First-principles data

According to bond-order (force field), Cd8Te3Se5 [Cm, no. 8] has an energy of mixing from CdTe and CdSe in the P63mc structure of 5.724 meV/atom.